Simulation summary

Q: What does HSE06 on r2SCAN geometries give for an O atom (bonded to 4 In; 3.46 Å from the defect) at an O vacancy (charge 0; the missing O was bonded to 1 In and 2 Zn; nearest metals In at 1.7 Å, Zn at 1.7 Å, Zn at 2.9 Å, Ga at 3.1 Å and Ga at 3.3 Å) in reduced-density amorphous InGaZnO4 (ρ = 5.24 g cm⁻³) (remark: such values missed their lab check; a learned potential made the glass)?
A: The ¹⁷O C_Q is 1.88 MHz.